Computed values

DFT-r2SCAN run on Nb5Re2Os in I4/mmm, no. 139 finished: atomic volume = 16 Å^3/atom
r2SCAN+rVV10 run on Cu4Hf3S8 in P4332 finished: atomic volume = 19 Å^3/atom
r2SCAN+rVV10 run on Hg11MoTe4S8 in P1, no. 1 finished: atomic volume = 28 Å^3/atom
DFT-r2SCAN run on Y11ThTa3TcO28 in P1, no. 1 finished: atomic volume = 13 Å^3/atom
r2SCANh run on OsW4Te11O48 in P-1, no. 2 finished: atomic volume = 12 Å^3/atom
r2SCAN+rVV10 run on Ca3Pb4Se7 in R-3m, no. 166 finished: atomic volume = 28 Å^3/atom
DFT-r2SCAN run on LaIn3 in Pm-3m, no. 221 finished: atomic volume = 27 Å^3/atom
DFT-r2SCAN run on Ca3GdAgPd11O16 in Cm finished: atomic volume = 12 Å^3/atom
DFT-r2SCAN run on BaZr2GeO in P4/nmm finished: atomic volume = 21 Å^3/atom
r2SCAN+rVV10 run on Sr3Ga2O6 in I4/mmm finished: atomic volume = 13 Å^3/atom
r2SCAN+rVV10 run on Nb2VAl in Fm-3m finished: atomic volume = 16 Å^3/atom
DFT-r2SCAN run on Ce2CuGa3 in P6/mmm finished: atomic volume = 22 Å^3/atom
r2SCAN+U run on Rb2NaCeF6 in Fm-3m, no. 225 finished: atomic volume = 19 Å^3/atom
DFT-r2SCAN run on BiIr2O6 in P-31m finished: atomic volume = 13 Å^3/atom
r2SCAN+rVV10 run on Tl3ScIn2Se6 in I4/mcm, no. 140 finished: atomic volume = 28 Å^3/atom
DFT-r2SCAN run on Zr6C2N in C2/m, no. 12 finished: atomic volume = 17 Å^3/atom
r2SCAN+rVV10 run on Rb3Ga2AlTe6 in C2/c finished: atomic volume = 37 Å^3/atom
DFT-r2SCAN run on Co3Pt7Ga2 in P-3m1 finished: atomic volume = 14 Å^3/atom
DFT-r2SCAN run on Se4S in P3221 finished: atomic volume = 29 Å^3/atom
DFT-r2SCAN run on HfNiAs in R3m finished: atomic volume = 16 Å^3/atom
DFT-r2SCAN run on TiClF3 in I4_1/a, no. 88 finished: atomic volume = 18 Å^3/atom
r2SCAN+U run on LiFeTiO4 in Pnma, no. 62 finished: atomic volume = 11 Å^3/atom
DFT-r2SCAN run on Sr2BiVO6 in Cmc2_1, no. 36 finished: atomic volume = 17 Å^3/atom
DFT-r2SCAN run on Mn2TiN3 in I4/mmm finished: atomic volume = 9 Å^3/atom
DFT-r2SCAN run on NiPtGe3 in P-3m1 finished: atomic volume = 16 Å^3/atom
DFT-r2SCAN run on Ni2GaSi in P-6m2 finished: atomic volume = 13 Å^3/atom
DFT-r2SCAN run on YZrPd2 in Amm2, no. 38 finished: atomic volume = 20 Å^3/atom
r2SCAN+U run on Na2NiSnO4 in P2/c, no. 13 finished: atomic volume = 11 Å^3/atom
SCAN run on HfMnSi in Pnma finished: atomic volume = 15 Å^3/atom
DFT-r2SCAN run on TbNb4S8 in P6_3/mmc, no. 194 finished: atomic volume = 21 Å^3/atom
DFT-r2SCAN run on Ba2GaTaO6 in Fm-3m, no. 225 finished: atomic volume = 13 Å^3/atom
DFT-r2SCAN run on Cd3O2S in Cc, no. 9 finished: atomic volume = 19 Å^3/atom